At the DFT (r2SCAN) level, Ni₆Pt₅ (space group P1, triclinic) shows a K0 of 216 GPa.

At the DFT (r2SCAN) level, scheelite-type CaSeO₄ shows a K0 of 88 GPa.

At the DFT (r2SCAN) level, Ba3Al5 (space group P63/mmc) shows a K0 of 33 GPa.

At the DFT (r2SCAN) level, Tm7ScTa8C16 (space group P-1) shows a K0 of 233 GPa.